First-principles data

At the r2SCAN+rVV10 level, VO(PO4) (space group P4/n) shows a formation energy of -2.48 eV per atom. When VO(PO4) (phase not stated) is measured, the formation enthalpy is -1658.5 kJ/mol (298 K).